Calculated properties

revPBE run on (110)-oriented W₆Mo surface in C2/m, d_slab = 8.6 Å finished: density of states within about 0.2 eV of the Fermi level = 0.769 states/eV per atom
PBEsol run on Zr₂InC MAX phase finished: density of states within about 0.2 eV of the Fermi level = 0.288 states/eV per atom
PBE run on titanium monosulfide (TiS) in P6₃/mmc, (101̄0) facet, d_slab = 11.0 Å finished: density of states within about 0.2 eV of the Fermi level = 0.814 states/eV per atom
PBEsol run on ZrTiSi2 in P21/m, (010) surface, 5.6 Å film finished: density of states within about 0.2 eV of the Fermi level = 0.542 states/eV per atom
r2SCAN run on (100)-oriented PdPt surface in P4/nmm, d_slab = 4.1 Å finished: density of states within about 0.2 eV of the Fermi level = 2.283 states/eV per atom
optB88-vdW run on (111)-oriented L12 TaIr₃ surface, d_slab = 4.5 Å finished: density of states within about 0.2 eV of the Fermi level = 1.110 states/eV per atom
optB88-vdW run on (110)-oriented HfTiGe₂Si₂ surface in F222, d_slab = 8.6 Å finished: density of states within about 0.2 eV of the Fermi level = 0.611 states/eV per atom
PBE run on TaW in Cmmm finished: density of states within about 0.2 eV of the Fermi level = 0.766 states/eV per atom, mean Fermi velocity = 6.240 10⁵ m/s
PBE run on α-bismuth (remark: doubtful) finished: density of states within about 0.2 eV of the Fermi level = 0.059 states/eV per atom
PBE run on WVO4 in Cmmm, (100) surface, 13.3 Å film finished: density of states within about 0.2 eV of the Fermi level = 0.386 states/eV per atom, spin polarisation near the Fermi level = 51.63 %, largest spin moment on one atom = 1.743 μB
r2SCAN run on α-MoSi2 in I4/mmm, (001) surface, 15.7 Å film (remark: doubtful) finished: density of states within about 0.2 eV of the Fermi level = 0.193 states/eV per atom
PBE run on L10 NiFe finished: density of states within about 0.2 eV of the Fermi level = 0.627 states/eV per atom, mean Fermi velocity = 4.781 10⁵ m/s, spin polarisation near the Fermi level = -49.37 %, largest spin moment on one atom = 2.683 μB; vs experiment: Fe0.5Ni0.5 (alloy, Fm-3m): ordered moment 2.6 μB (for Fe, neutron diffraction and magnetometry)
r2SCAN run on (110)-oriented V₂MnCo surface in P4/mmm, d_slab = 4.0 Å (remark: doubtful) finished: density of states within about 0.2 eV of the Fermi level = 0.782 states/eV per atom, largest spin moment on one atom = 2.430 μB
PBEsol run on (001)-oriented CrB-type nickel monoboride surface, d_slab = 4.5 Å finished: density of states within about 0.2 eV of the Fermi level = 0.346 states/eV per atom
PBEsol run on PdNi₂ in C2/c finished: density of states within about 0.2 eV of the Fermi level = 1.620 states/eV per atom, spin polarisation near the Fermi level = -79.33 %, largest spin moment on one atom = 0.724 μB
r2SCAN run on PdNiSi in P-62m, (10-10) surface, 10.7 Å film finished: density of states within about 0.2 eV of the Fermi level = 0.322 states/eV per atom
PBE run on PtNiGeSi, (110) film, about 7 Å thick ({110} on the underlying tetragonal axes), with Ti for the outermost Ge finished: density of states within about 0.2 eV of the Fermi level = 0.565 states/eV per atom
PBE run on molybdenum mononitride (MoN) in P6₃/mmc, (112̄0) facet, d_slab = 4.3 Å finished: density of states within about 0.2 eV of the Fermi level = 0.469 states/eV per atom
LDA run on MoGeSi in Pmn21, (100) surface, 6.8 Å film finished: density of states within about 0.2 eV of the Fermi level = 0.390 states/eV per atom
r2SCAN run on iron (Fe), film with its surfaces parallel to the (001) planes, ~14 Å thick, outermost Fe replaced by Cu finished: density of states within about 0.2 eV of the Fermi level = 0.716 states/eV per atom, spin polarisation near the Fermi level = -61.28 %, largest spin moment on one atom = 2.738 μB
PBEsol run on LiZn in Pm-3m, (110) surface, 10.7 Å film finished: density of states within about 0.2 eV of the Fermi level = 0.375 states/eV per atom
rev-vdW-DF2 run on Cr2MoS6 in C2/m, sheet, 1 layer finished: density of states within about 0.2 eV of the Fermi level = 0.597 states/eV per atom, spin polarisation near the Fermi level = 49.25 %, largest spin moment on one atom = 0.671 μB
PBE run on Hf4PtCd in C2/m, (100) surface, 11.5 Å film finished: density of states within about 0.2 eV of the Fermi level = 1.239 states/eV per atom
LDA run on YNi2Si2 in I4/mmm, (100) surface, 7.9 Å film finished: density of states within about 0.2 eV of the Fermi level = 0.646 states/eV per atom